First-principles data

[DD-RSH-CAM with spin-orbit coupling] hexagonal MgReCN in P63mc, #186: computed bandgap = 0.7 eV
[r²SCAN] Sc3HfOs8 in P3m1: computed bandgap = 0.0 eV
[HSE06] hexagonal Ba3Pt2ZrO9 in P63/mmc, #194: computed bandgap = 3.7 eV
[r²SCAN] tetragonal NbInSi in P4/nmm, #129: computed bandgap = 0.0 eV
[HSE06] monoclinic Na3CuSc2In2S8 in P2/m, #10: computed bandgap = 2.2 eV
[HSE06] cubic Th3HfO8 in Pm-3m, #221: computed bandgap = 4.7 eV
[r2SCAN+rVV10] tetragonal BeCrO4 in I-4, #82: computed bandgap = 2.9 eV
[HSE06] triclinic Ag4AuRu3(SO4)8 in P-1, #2: computed bandgap = 1.4 eV
[evGW0] cubic Zn4GeSiO8 in F-43m, #216: computed bandgap = 5.0 eV
[G0W0 with spin-orbit coupling] Y2Sc2O4(OH)2Se in P63/mmc: computed bandgap = 3.2 eV
[r²SCAN] Rb2SnSi3O9 in P63/m: computed bandgap = 4.9 eV
[HSE06] WP4O12 in I-4: computed bandgap = 2.1 eV
[HSE06] triclinic Sn2Ta2O7 in P1, #1: computed bandgap = 1.8 eV
[HSE06] pseudobrookite-type Sc2TiO5: computed bandgap = 4.9 eV
[HSE06] orthorhombic Y4AlSe2 in Cmcm, #63: computed bandgap = 0.0 eV
[HSE06] cubic Yb2Ge2O7 in Fd-3m, #227: computed bandgap = 4.6 eV